{"formula": "bare Cu(111) vs. methylated a-SiO2 as a SiOCH model (2.8 nm⁻² Si-CH3, 1.4 nm⁻² OH)", "case": "initial uptake of bis(ethylcyclopentadienyl)ruthenium after the inhibitor pyridine (100 Pa; a layer with a one-molecule gap in each cell wherever it stays), precursor partial pressure 10 Pa", "xc": "transition-state theory on rev-vdW-DF2//r2SCAN+rVV10 (no better than guessing on published processes)", "remark": "this method missed its lab check on sticking probabilities; first steps on ideal surfaces, not a film's selectivity; one patch of a glass that a learned potential made; the limits are for a further step that takes 1 s or no time; the slab may have a lower form; this approach missed its lab check on selectivity; uptake on Cu(111) is rough; uptake on SiOCH may be too high", "log10 uptake-rate ratio, Cu(111) over SiOCH, at 150 °C (lower bound)": 12.1, "log10 uptake-rate ratio, Cu(111) over SiOCH, at 250 °C (lower bound)": 11.2, "log10 uptake-rate ratio, Cu(111) over SiOCH, at 350 °C (lower bound)": 8.9, "log10(uptake rate on Cu(111) / uptake rate on SiOCH) at 150 °C, upper limit": 17.2, "log10(uptake rate on Cu(111) / uptake rate on SiOCH) at 250 °C, upper limit": 13.0, "log10(uptake rate on Cu(111) / uptake rate on SiOCH) at 350 °C, upper limit": 10.4}